{"formula": "Sc4Se3STe2", "sg": "C2, #5", "xc": "HSE06", "energy of formation [eV per atom]": -1.80}
{"formula": "Sn2TiS2Se4", "sg": "P-3m1", "xc": "LDA", "remark": "doubtful: it includes the strain energy of another functional's geometry", "energy of formation [eV per atom]": -0.64}
{"formula": "BaHSBr", "sg": "P63mc, #186", "xc": "WC", "energy of formation [eV per atom]": -1.62}
{"formula": "YLuSbTe", "sg": "C2/m, #12", "xc": "r2SCAN", "energy of formation [eV per atom]": -1.41}
{"formula": "Zr5VN6", "sg": "P-3m1", "xc": "PET-OMAD-S (machine-learned potential)", "remark": "not the ground state", "energy of formation [eV per atom]": -1.80}
{"formula": "ordered HfSi0.5Ge0.5", "sg": "Pmn21, #31", "xc": "r2SCAN", "energy of formation [eV per atom]": -0.76}
{"formula": "ordered ZnS0.25Se0.75", "sg": "Cm, #8", "xc": "MACE-MPA-0 (machine-learned potential)", "energy of formation [eV per atom]": -0.74}
{"formula": "Cs2KAl3Bi3H3", "sg": "R3, #146", "xc": "LDA", "energy of formation [eV per atom]": -0.37}
{"formula": "Pd2PtIn3", "sg": "P-3m1, #164", "xc": "SevenNet-0 (machine-learned potential)", "energy of formation [eV per atom]": -0.49}
{"formula": "SrCu2Cd", "sg": "R-3m", "xc": "HSE06", "remark": "doubtful: it includes the strain energy of another functional's geometry", "energy of formation [eV per atom]": -0.12}
{"formula": "Sb4GaPAs4", "sg": "R3m, #160", "xc": "PBEsol", "energy of formation [eV per atom]": 0.12}
{"formula": "In3BSb4", "sg": "I-42m, #121", "xc": "MACE-MPA-0 (machine-learned potential)", "energy of formation [eV per atom]": 0.07}
{"formula": "Sr2H3Br", "sg": "P-3m1, #164", "xc": "RPA@r²SCAN", "energy of formation [eV per atom]": -1.15}
{"formula": "MgHfRuCu", "sg": "F-43m", "xc": "LDA", "energy of formation [eV per atom]": -0.23}
{"formula": "Zn2SiO4", "sg": "I-42m", "xc": "PBEsol+D3(BJ)", "remark": "doubtful: it includes the strain energy of another functional's geometry", "energy of formation [eV per atom]": -2.08, "experimental value": "Zn2SiO4 (willemite, R-3): formation enthalpy -391.9 kcal/mol (298 K)"}
{"formula": "Ca2PbSe3", "sg": "P-3m1, #164", "xc": "WC", "energy of formation [eV per atom]": -1.53}